PET-OMat-S (machine-learned potential) gives Hf₂TaY (Pmm2) (biaxially strained by -1.6% in the (001) plane) an energy relative to the unstrained cell of 4.574 meV/atom and a mean in-plane stress, positive in tension of -2.013 GPa.

DFT-PBEsol gives HfN₄Zr₃ (P4/mmm) (biaxially strained by +2.4% in the (001) plane) (remark: doubtful: it includes the strain energy of another functional's geometry) an energy relative to the unstrained cell of 41.50 meV/atom.